DFT results

## rhodium zirconium oxide RhZr$_{24}$O$_{47}$ (P1, triclinic), (102) surface plane
GGA-PBEsol results
remark: may be polar
surface energy per unit area: 1.50 J/m²